Calculated properties

With ωB97M-V/SMD//B3LYP-D4 with 12 explicit outer waters plus a DLPNO-CCSD(T) correction found without them, we obtain for the aqueous equilibrium [Pt(C6H5N3)(H2O)3]²⁺ ⇌ [Pt(C6H5N3)(OH)(H2O)2]⁺ + H⁺ (ligand, in any protonation state: benzotriazole) (remark: the same calculation in ωB97M-V/SMD missed its lab check; the method's mean absolute error on like measurements is 1.9 log units) a pKa at 25 °C of 4.0.
Calculations on La at the Hf position (LaHf) in polar orthorhombic HfO2 in Pca21, orthorhombic (total magnetic moment 3 μB for q = +2 and 2 μB for q = +1) with HISS (remark: the same atoms are lower as another defect; the spin is unsure; the carrier changes its orbital on the way; from an extrapolated curve; such barriers missed their lab check, and real ones can be far lower) yield a classical capture barrier from the configuration-coordinate curves (hole capture at charge +1) of 0.06 eV.
With HSE, we obtain for an interstitial Ir atom (Ir_{i}) in wurtzite GaN (charge 0, spin 1/2, about Cs symmetry, nucleus: Ga with 4 N at 1.95 to 1.99 Å and 1 Ir at 2.58 Å, 2.58 Å from the atom with the most spin, mean of 2 alike) (remark: the isotropic part lacks core polarization) an isotropic ⁶⁹Ga hyperfine coupling a of -12.0 MHz and an axial ⁶⁹Ga hyperfine coupling b (A∥ = a + 2b) of 0.61 MHz.
With RPBE+D4, we obtain for P_Al at the CSL interface between NiAl(110) and bilayer graphene (1 solute per 1.04 nm², 9:20 surface-cell coincidence, twist 30°, graphene strain 0.8% and -1.2%) (remark: the same calculation in r2SCAN missed its lab check; an idealized interface, with no sites tried inside the graphene) a Rice-Wang change in the work of separation per solute atom (negative if embrittling) (solute on the NiAl fracture surface) of 0.00 eV.
With ωB97M-V/SMD//B3LYP-D4, we obtain for F⁻-induced Ge-H bond rupture in the GeH2(SiH3)-H cluster of SiGe, with NH4⁺, in water (3 extra explicit H2O, [preassociated etchant] = 1 M, direct route, no adduct) (remark: this method missed its lab check; the change with temperature is unreliable; ωB97M-V's barriers for Ge and SiGe are far above those from measured etch rates) a Gibbs energy barrier at 80 °C (largest rise from the reactants or any minimum reached first) of 152.3 kJ/mol and a log10 of the Eyring rate per bond in s⁻¹ (80 °C, 1 mol/L of preassociated etchant) of -9.7.
Calculations on V_As near the interface of Al2O3 with cation-terminated In0.5Ga0.5As(001) (2.0 Å into the In0.5Ga0.5As from interface 1, the upper cation-terminated (001) face of In0.5Ga0.5As against Al2O3, site bonded to 2 Ga + 2 In) with HSE (remark: one site in one model; one charge is only metastable; includes a wider rearrangement of the stack; not converged with the cell's size; this method missed its lab check) yield a transition level above valence band of In0.5Ga0.5As (-1/-3) of 1.60 eV, a transition level below conduction band of In0.5Ga0.5As (-1/-3) of -1.08 eV, a transition level above valence band of amorphous Al2O3 (-1/-3) of 3.97 eV, a transition level below conduction band of amorphous Al2O3 (-1/-3) of 1.46 eV, a transition level above valence band of In0.5Ga0.5As (-2/-3) of 1.27 eV and a transition level below conduction band of In0.5Ga0.5As (-2/-3) of -0.75 eV.
With r²SCAN, we obtain for an O atom (bonded to 4 Zn; 3.29 Å from the defect) at an O vacancy (charge 0; the missing O was bonded to 1 In and 3 Zn; nearest metals In at 2.1 Å, Zn at 2.2 Å, Zn at 2.5 Å, Zn at 2.7 Å and Zn at 3.1 Å) in amorphous indium zinc oxide with an atomic In:Zn ratio of 1:5 (remark: such values missed their lab check; a learned potential made the glass; it may ionize in a larger cell) a quadrupole coupling C_Q of ¹⁷O of 2.44 MHz and a field-gradient asymmetry η of 0.69.
Calculations on the Zn-H pair (Zn_{Ga}–H_{i}) in cubic GaP (charge -1, spin 1/2, about Cs symmetry, nucleus: Ga with 4 P at 2.37 to 2.58 Å, with the most spin) with DD-PBE0 on HSE06 geometries (remark: this charge is never the stable one; the isotropic part lacks core polarization) yield an isotropic ⁶⁹Ga hyperfine coupling a of 1625 MHz and an axial ⁶⁹Ga hyperfine coupling b (A∥ = a + 2b) of 55.3 MHz.